Compound, System, Method, Result
transition state in the aqueous oxidation of the Ge-H bond of GeH(SiH3)2-H (a cluster model of SiGe) by H2O2 with HCl, "3 further explicit waters, etchant at 1 mol/L, its parts already together, one-step oxidation; at this point: Ge-O forms, H-O forms, Ge-H breaks and O-O breaks", ωB97M-V/SMD//B3LYP-D4, Ge(central)–H(leaving) Wiberg index 0.70; IAO net charge q(Ge) of the central atom 0.11 e; leaving H atom charge (IAO) 0.00 e; Ge-O Wiberg bond order (forming bond) 0.11
the intermediate in the aqueous oxidation of the Ge-H bond of Ge(SiH3)2(OH)-H (a cluster model of SiGe) by H2O2, "3 further explicit waters, etchant at 1 mol/L, multistep oxidation; at this point: adduct", ωB97M-V/SMD//B3LYP-D4, Ge(central)–H(leaving) Wiberg index 0.92; IAO net charge q(Ge) of the central atom 0.48 e; leaving H atom charge (IAO) -0.10 e
transition state in the aqueous cleavage of the Ge-H bond of Ge(GeH3)3-H (a cluster model of germanium) by water (helped by H3PO4), "3 further explicit waters, etchant at 1 mol/L, direct path with no adduct; at this point: Ge-O forms, Ge-H breaks and 3 H transfers", ωB97M-V/SMD//B3LYP-D4, Ge(central)–H(leaving) Wiberg index 0.40; IAO net charge q(Ge) of the central atom 0.21 e; leaving H atom charge (IAO) -0.15 e; Ge-O Wiberg bond order (forming bond) 0.21